DFT results

monoclinic Ta3Ge4Si2 (#5) by GGA-PBEsol → formation energy -0.40 eV/atom
orthorhombic ScBN2 (#31) by GGA-PBE (remark: doubtful: it includes the strain energy of another functional's geometry) → formation energy -1.16 eV/atom
hexagonal Na3Sb by DFT-LDA (remark: doubtful: it includes the strain energy of another functional's geometry) → formation energy -0.44 eV/atom [expt.: formation enthalpy -219.5 kJ/mol, or -0.5687 eV/atom (298 K)]
cubic intermetallic Y4InCu3 (#229) by SevenNet-l3i5 (machine-learned potential) → formation energy -0.28 eV/atom